Computed values

NaSn2O2F5 (C2/m); r2SCAN+rVV10; me*: 0.55 m₀
YMgNi (Cmcm); DFT-PBE; ρ_calc: 4.43 g/cm3; energy above the lowest-energy combination of other phases: -6 meV per atom; E_coh: 3.81 eV/atom; DOS(EF): 0.69 per eV per atom
KSrP (Pnma); r2SCAN+rVV10; net magnetization: 0.00 μB/atom
Cu3Y2CaSi3 (P-6m2, no. 187); DFT-r2SCAN; formation energy per atom: -0.64 eV/atom